Simulation summary

## diyttrium trisulfide (P-3m1)
HSE12 results
computed lowest direct bandgap: 3.340 eV
measured: Y2S3 (monoclinic, P21/m): band gap 2.58 eV